Computed values

Formula	Space group	Method	Atomic volume [A^3/atom]
Zn2TeSe	P-4m2	PBEsol	25.8